DFT results

We ran r²SCAN+U+rVV10 on MnTl₂Br₂Cl₂ (C2/m, No. 12) and found that its sizes of spin moments (with spin-orbit coupling, Mn) is 4.43 μB.